Simulation summary

When a (101)-oriented RhCo2Ni2Al5 surface (space group #123) (5.6 Å film) is calculated with DFT (PBEsol), the N(E) within ~0.2 eV of EF is 0.665 states/eV per atom, the spin polarization near the Fermi level is -21.27 % and the maximum local spin moment is 1.241 μ_B.
When the (001) surface of PuSb (plutonium monoantimonide) (space group #225) (6.1 Å film) is calculated with HSE06 hybrid DFT, the net magnetization is 2.50 Bohr magnetons per atom.
When a neutral Y monovacancy (V_Y) (8-fold site) in Y3RhZn2 (space group #123) (24-atom cell) is calculated with DFT (PBEsol), the N(E) within ~0.4 eV of EF is 0.728 states/eV per atom.
We ran HSE06 hybrid DFT on CdGePAs (space group #24) and found that its volume is 23.9 Å3/atom.
When ScSbO4 (space group Cmmm) is calculated with HSE06 hybrid DFT, the a-axis lattice constant is 6.581 Å, the cell parameter along the b axis is 6.879 Å, the lattice constant c is 3.127 Å, the crystal density is 5.412 g/cm³, the average nearest-neighbor distance is 1.988 Å and the average distance from Sb to its 6 nearest neighbors is 1.994 Å.
We ran HSE06 hybrid DFT on a (100)-oriented FeCu8 surface (space group #139) (7.6 Å film) (remark: not the ground state; doubtful) and found that its spin polarization near the Fermi level is -0.89 %.
When a substitutional Bi impurity at the Ge site (Bi_Ge) (3-fold site) in La3Co2Ge4 (space group #12) (1 in 12) is calculated with DFT (PBEsol), the substitutional energy is 0.89 eV.
When Ba3PbMg2F12 (space group Amm2) is calculated with DFT-LDA (remark: doubtful: it includes the strain energy of another functional's geometry), the ΔH_mix relative to Ba2MgF6 (I4/mmm) and Pb2MgF6 (I4/mmm) is -12.22 meV/atom.
We ran HSEsol on a (001)-oriented monoclinic sodium antimony disulfide surface (space group #15) (5.7 Å film) and found that its E_vac − E_VBM is 5.55 eV.
We ran HSE06 hybrid DFT on Sb substituting for Sn (3-fold site) in Sn2Ge2STe3 (space group R3m) (1 in 8) (remark: doubtful: it includes the strain energy of another functional's geometry) and found that its substitutional energy is 1.34 eV.
We ran r2SCAN meta-GGA on Sr2Ir4ZnSn3 (space group #115) and found that its a-axis lattice constant is 4.430 Å and its lattice constant c is 10.91 Å.
We ran DFT (PBEsol) on a (11-20)-oriented Rb2KAt3 surface (space group #164) (5.2 Å film) and found that its surface energy per unit area is 0.15 J/m2.
We ran r2SCAN meta-GGA on a (001)-oriented PbTe2 surface (space group #58) (7.1 Å film) and found that its average nearest-neighbor distance is 2.908 Å, its distance between the top and bottom atomic planes of the slab is 4.722 Å and its shortest interatomic distance d_min is 2.732 Å.
We ran revTPSS on the neutral Ru self-interstitial (Ru_i) in RuAgSn4 (space group #69) (24-atom cell) and found that its N(E) within ~0.4 eV of EF is 0.357 states/eV per atom.
Measurements on AgInSe2 (I-42d) find a band gap of 1.2 eV (chalcopyrite, direct). We ran HSE06 hybrid DFT on chalcopyrite silver indium selenide and found that its calculated min. direct gap is 0.933 eV.
When Ti3VCN3 (space group #160) is calculated with HSE06 hybrid DFT, the N(E) within ~0.2 eV of EF is 0.316 states/eV per atom.
We ran DFT (PBEsol) on the (100) surface of CaCu2Zn2 (space group I4/mmm) (8.2 Å film) and found that its surface energy per unit area is 1.05 J/m2.
We ran LDA (VWN) on Cd substituting for Ta in TaCr2 (space group Fd-3m) (1 in 8) and found that its N(E) within ~0.4 eV of EF is 0.895 states/eV per atom.
When a neutral Cu vacancy in Ta4CuGa (space group I422) (24-atom cell) is calculated with HSE06 hybrid DFT, the N(E) within ~0.4 eV of EF is 0.568 states/eV per atom.
When a (100) slab of CsCdAs (about 9 Å thick (on the ordered crystal's own axes)) is calculated with r2SCAN meta-GGA, the EA is 2.16 eV.
When a (10-10)-oriented D019 Fe3Ga surface (space group #194) (8.8 Å film) is calculated with GAM, the N(E) within ~0.2 eV of EF is 0.847 states/eV per atom, the spin polarization near the Fermi level is -51.72 % and the maximum local spin moment is 2.731 μ_B.
We ran DFT (PBEsol) on neutral Ti on the Al site (Ti_Al) in gamma-titanium aluminide (32-atom cell, Al-rich) and found that its E_f is 1.77 eV.
When Bi substituting for Al in beta1-Cu3Al (space group Fm-3m) (1 in 8) is calculated with PET-MAD-S 1.6 (machine-learned potential), the substitutional energy is 2.42 eV.
We ran r²SCAN+rVV10 on a (100)-oriented ordered Sr0.5Ca0.5CrO4 surface (space group #119) (7.4 Å film) and found that its EA is 4.70 eV.